First-principles data

Within DD-PBE0 on HSE06 geometries, a defect pair of a N vacancy and a Ca atom occupying a Ga lattice site in hexagonal gallium(III) nitride (charge +1, spin 1/2, about Cs symmetry, nucleus: Ga with 3 N at 1.88 to 1.89 Å, 3.61 Å from the atom with the most spin) is found to have a C$_{Q}$(⁶⁹Ga) of 89.8 MHz and a net spin within the atom's Voronoi cell of 0.123 electrons.
Within r²SCAN on HSE06 geometries, a vanadium atom occupying a Ga lattice site in beta-gallium(III) oxide [C2/m] (charge 0, spin 1, on the Ga site with 6 O at a mean 2.00 Å, about Cs symmetry, nucleus: Ga with 6 O at 1.94 to 2.08 Å, 3.05 Å from the atom with the most spin, mean of 2 alike) is found to have a C$_{Q}$(⁶⁹Ga) of 8.94 MHz and a net spin within the atom's Voronoi cell of 0.007 electrons.